Simulation summary

According to HSE, a (110)-oriented surface of orthorhombic Rh3Co7 [Amm2] (7.8 Å thick film) has a workfunction of 4.3 eV.
According to HSE, a (100)-oriented surface of rutile magnesium fluoride (13.9 Å thick film) has a calculated minimum direct band gap of 8.908 eV. As measured, bulk MgF2 (P42/mnm) has a band gap of 12.0 eV.
According to r²SCAN, a (110)-oriented surface of cubic TiNb2Mo [Fm-3m] (9.1 Å thick film) has a near-Fermi-level density of states (DOS, window half-width ≈ 0.2 eV) of 1.404 states/eV per atom.
According to LDA, neutral hydrogen in an interstitial position (H_i) in tetragonal CrAl8 [I4/mmm] (supercell of 27 atoms) has a near-Fermi-level density of states (DOS, window half-width ≈ 0.4 eV) of 0.517 states/eV per atom, a DOS spin polarization near EF of -3.67 %, a total spin moment per cell of 7.768 Bohr magnetons and a maximum site-projected spin moment of 2.278 Bohr magnetons.
At the r2SCAN+SOC level, a (010)-oriented surface of monoclinic AgZnGaSe3 [Cm] (10.0 Å thick film) shows a calculated minimum direct band gap of 1.730 eV.
According to HISS, a tungsten dopant on a tantalum site (WTa) in orthorhombic TiTa2B4 [Immm] (1 of 10 replaced) has a near-Fermi-level density of states (DOS, window half-width ≈ 0.4 eV) of 0.166 states/eV per atom.
At the GGA-PBEsol level, a (010)-oriented surface of orthorhombic ordered In0.4Ga0.6As0.2Sb0.8 [Imm2] (8.8 Å thick film) shows a valence band maximum below the vacuum level of 4.5 eV.
At the HSE level, tetragonal TiPd4Ni3Ge4 [P-42m] shows a net magnetic moment μ of 0.2 μB per atom.
At the r²SCAN level, tetragonal Pt8Au [I4/mmm] shows a lattice constant a of 8.388 Å and a lattice parameter c of 3.970 Å.
According to r2SCAN+SOC, a (10-11)-oriented surface of AlB2-type yttrium disilicide (15.7 Å thick film) (remark: doubtful: it includes the strain energy of another functional's geometry) has a surface energy γ of 0.6 J/m2.
At the r²SCAN level, a (10-10)-oriented surface of rhombohedral YZrP2 [R-3m] (8.8 Å thick film) shows a surface energy γ of 1.9 J/m2.
At the GGA-PBEsol level, a neutral hafnium self-interstitial (Hf_i) in rhombohedral Hf3Zr3NbN8 [R-3m] (30-atom supercell, elemental reference states) shows an E_f of -3.5 eV.